Calculated properties

1. 6-cation-layer rutile (P42/mnm) TiO2(100) slab in vacuum, biaxial strain ε = +2%, bare surfaces: r²SCAN+rVV10 (remark: not checked against measurements; these methods wrongly put other TiO2 phases below rutile) energy relative to the bulk rutile (P42/mnm) phase without strain 351.4 meV per cation, energy of the equally strained crystal that it was cut from relative to the bulk rutile (P42/mnm) phase without strain 27.0 meV per cation